{"formula": "Ni diffusion in fcc Ag (bulk)", "xc": "RPBE", "remark": "the same calculation in r2SCAN missed its lab check", "Ni_Ag–V_Ag pair migration barrier [eV]": 0.82, "migration barrier of the Ni interstitial or interstitialcy [eV]": 0.45}